DFT results

formula	space group	theory	paramagnetic Curie–Weiss temperature [K]
AgW(PO4)2	C2/m, #12	r2SCAN+U	1.7
C36 MgNi2	-	r2SCAN meta-GGA	148